r2SCAN run on rhombohedral LaOF (space group R3̄m, no. 166), self-trapped hole finished: stabilisation energy of the self-trapped state = 0.61 eV, height of the level above the top of the valence band = 2.17 eV, lattice distortion energy = 1.56 eV, barrier height for site-to-site hopping = 0.14 eV
r2SCAN+rVV10 run on MgZnSe2 (space group Cm), self-trapped electron (remark: no self-trapped carrier was found) finished: stabilisation energy of the self-trapped state = 0.00 eV